Computed values

Formula; Symmetry; Case; Method; Remark; Result
Al4Sb3As; P-43m; Br on As's site, an ordered alloy; r2SCAN+rVV10 with HSE06 band edges; -; "ZPL for capture of a valence-band hole (initial charge state +1) 1.08 eV; lattice relaxation energy for hole capture by the +1 charge state 0.46 eV; average phonon energy ⟨ħω⟩ for hole trapping at a defect of charge +1 14 meV; Huang–Rhys factor S (lower bound, hole capture, q = +1) 32.5; classical hole capture barrier (q = +1) 0.21 eV; free-to-bound emission linewidth at 300 K (hole capture in charge state +1) 0.37 eV"
zinc-blende AlP; -; Re incorporated on the Al sublattice; r2SCAN with HSE06 band edges; -; "zero-phonon line energy E_ZPL for capture of an electron by the defect with charge +1 1.25 eV; reorganization energy for electron capture by the q = +1 defect 0.16 eV; average phonon energy ⟨ħω⟩ for electron trapping at a defect of charge +1 44 meV; Huang–Rhys factor S (lower bound, electron capture, q = +1) 3.8; classical barrier for electron capture by multiphonon emission at a center of charge +1 1.79 eV; 300 K emission peak width (FWHM) for capture of a CBM electron by the +1 charge state 0.24 eV"
ferroelectric LiNbO3; R3c; Sr on Li's site; DD-RSH-CAM; this method missed its lab check on levels; "ZPL for capture of a valence-band hole (initial charge state 0) 5.28 eV; lattice relaxation energy for hole capture by the 0 charge state 0.98 eV; average phonon energy ⟨ħω⟩ for hole trapping at a defect of charge 0 89 meV; Huang–Rhys factor S (lower bound, hole capture, q = 0) 10.9; classical hole capture barrier (q = 0) 4.74 eV; E_em (radiative h⁺ capture, initial charge 0) 4.31 eV"
GeSi3; P-4m2; Ir on Ge's site, an ordered alloy; DD-RSH-CAM; this method missed its lab check on levels; "ZPL for capture of a valence-band hole (initial charge state 0) 0.44 eV; lattice relaxation energy for hole capture by the 0 charge state 0.13 eV; average phonon energy ⟨ħω⟩ for hole trapping at a defect of charge 0 31 meV; Huang–Rhys factor S (lower bound, hole capture, q = 0) 4.2; classical hole capture barrier (q = 0) 0.19 eV; E_em (radiative h⁺ capture, initial charge 0) 0.31 eV"
rhombohedral BaTiO3; -; Ru incorporated on the Ba sublattice; DD-RSH-CAM; -; "zero-phonon line energy E_ZPL for capture of an electron by the defect with charge +2 2.81 eV; reorganization energy for electron capture by the q = +2 defect 1.12 eV; average phonon energy ⟨ħω⟩ for electron trapping at a defect of charge +2 68 meV; classical barrier for electron capture by multiphonon emission at a center of charge +2 0.63 eV; emission peak energy for radiative electron capture in charge state +2 1.69 eV; 300 K emission peak width (FWHM) for capture of a CBM electron by the +2 charge state 0.70 eV"
ordered In0.5Al0.5P; P-4m2; Cu incorporated on the In sublattice; r2SCAN with HSE06 band edges + a polaron self-interaction correction; this method missed its lab check on levels; "zero-phonon line energy E_ZPL for capture of an electron by the defect with charge -1 1.04 eV; reorganization energy for electron capture by the q = -1 defect 0.14 eV; average phonon energy ⟨ħω⟩ for electron trapping at a defect of charge -1 35 meV; Huang–Rhys factor S (lower bound, electron capture, q = -1) 4.1; classical barrier for electron capture by multiphonon emission at a center of charge -1 1.37 eV; 300 K emission peak width (FWHM) for capture of a CBM electron by the -1 charge state 0.22 eV"
ordered In0.25Al0.75As; P-43m; Sr incorporated on the Al sublattice, ordered alloy; DD-RSH-CAM; this method missed its lab check on levels; "zero-phonon line energy E_ZPL for capture of an electron by the defect with charge 0 1.70 eV; reorganization energy for electron capture by the q = 0 defect 0.19 eV; average phonon energy ⟨ħω⟩ for electron trapping at a defect of charge 0 26 meV; classical barrier for electron capture by multiphonon emission at a center of charge 0 2.95 eV; emission peak energy for radiative electron capture in charge state 0 1.51 eV; 300 K emission peak width (FWHM) for capture of a CBM electron by the 0 charge state 0.24 eV"
1T-HfS2; P-3m1; Bi on S's site; r2SCAN+rVV10 with HSE06 band edges; "a charge may not be stable; this method missed its lab check on levels"; "ZPL for capture of a valence-band hole (initial charge state -1) 1.33 eV; lattice relaxation energy for hole capture by the -1 charge state 0.40 eV; average phonon energy ⟨ħω⟩ for hole trapping at a defect of charge -1 22 meV; Huang–Rhys factor S (lower bound, hole capture, q = -1) 18.1; classical hole capture barrier (q = -1) 0.55 eV; free-to-bound emission linewidth at 300 K (hole capture in charge state -1) 0.35 eV"
ordered In0.25Al0.75P; P-43m; Co interstitial, ordered alloy; r2SCAN with HSE06 band edges; a lower state may be missing; "ZPL for capture of a valence-band hole (initial charge state 0) 1.61 eV; lattice relaxation energy for hole capture by the 0 charge state 0.23 eV; average phonon energy ⟨ħω⟩ for hole trapping at a defect of charge 0 36 meV; Huang–Rhys factor S (lower bound, hole capture, q = 0) 6.3; classical hole capture barrier (q = 0) 2.13 eV; free-to-bound emission linewidth at 300 K (hole capture in charge state 0) 0.27 eV"
ordered AlSb0.5As0.5; P-4m2; B interstitial, ordered alloy; DD-RSH-CAM; "a lower state may be missing; this method missed its lab check on levels"; zero-phonon line energy E_ZPL for capture of an electron by the defect with charge +1 0.78 eV
ordered Mg0.5Zn0.5Se; P-4m2; Ta incorporated on the Mg sublattice, ordered alloy; hybrid DFT (HSE06); -; "zero-phonon line energy E_ZPL for capture of an electron by the defect with charge +2 1.67 eV; reorganization energy for electron capture by the q = +2 defect 0.33 eV; average phonon energy ⟨ħω⟩ for electron trapping at a defect of charge +2 27 meV; Huang–Rhys factor S (lower bound, electron capture, q = +2) 12.1; classical barrier for electron capture by multiphonon emission at a center of charge +2 1.38 eV; emission peak energy for radiative electron capture in charge state +2 1.34 eV"
rutile GeO2; P4_2/mnm; Sr incorporated on the Ge sublattice; r2SCAN with HSE06 band edges + a polaron self-interaction correction; -; "zero-phonon line energy E_ZPL for capture of an electron by the defect with charge -1 2.16 eV; reorganization energy for electron capture by the q = -1 defect 1.37 eV; average phonon energy ⟨ħω⟩ for electron trapping at a defect of charge -1 69 meV; Huang–Rhys factor S (lower bound, electron capture, q = -1) 20.0; classical barrier for electron capture by multiphonon emission at a center of charge -1 0.11 eV; 300 K emission peak width (FWHM) for capture of a CBM electron by the -1 charge state 0.78 eV"
ordered Ga0.25Al0.75P; P-43m; Bi incorporated on the Al sublattice, ordered alloy; hybrid DFT (HSE06); -; "ZPL for capture of a valence-band hole (initial charge state 0) 1.30 eV; lattice relaxation energy for hole capture by the 0 charge state 0.17 eV; average phonon energy ⟨ħω⟩ for hole trapping at a defect of charge 0 40 meV; Huang–Rhys factor S (lower bound, hole capture, q = 0) 4.1; classical hole capture barrier (q = 0) 1.95 eV; E_em (radiative h⁺ capture, initial charge 0) 1.14 eV"
rutile MgF2; P4_2/mnm; Au incorporated on the Mg sublattice; r2SCAN with HSE06 band edges; this method missed its lab check on levels; "ZPL for capture of a valence-band hole (initial charge state -1) 5.44 eV; lattice relaxation energy for hole capture by the -1 charge state 1.67 eV; average phonon energy ⟨ħω⟩ for hole trapping at a defect of charge -1 55 meV; Huang–Rhys factor S (lower bound, hole capture, q = -1) 30.5; classical hole capture barrier (q = -1) 2.12 eV; free-to-bound emission linewidth at 300 K (hole capture in charge state -1) 0.80 eV"
ordered Hf0.5Zr0.5O2; P2_1; K interstitial, ordered alloy; DD-RSH-CAM; "a lower state may be missing; the carriers may be the host's own; this method missed its lab check on levels"; "ZPL for capture of a valence-band hole (initial charge state 0) 5.42 eV; lattice relaxation energy for hole capture by the 0 charge state 1.27 eV; average phonon energy ⟨ħω⟩ for hole trapping at a defect of charge 0 60 meV; Huang–Rhys factor S (lower bound, hole capture, q = 0) 21.3; classical hole capture barrier (q = 0) 3.37 eV; E_em (radiative h⁺ capture, initial charge 0) 4.14 eV"
orthorhombic YF3; -; P interstitial; hybrid DFT (HSE06); "a lower state may be missing; this method missed its lab check on levels"; "ZPL for capture of a valence-band hole (initial charge state 0) 5.64 eV; lattice relaxation energy for hole capture by the 0 charge state 2.19 eV; average phonon energy ⟨ħω⟩ for hole trapping at a defect of charge 0 38 meV; Huang–Rhys factor S (lower bound, hole capture, q = 0) 57.6; classical hole capture barrier (q = 0) 1.35 eV; E_em (radiative h⁺ capture, initial charge 0) 3.44 eV"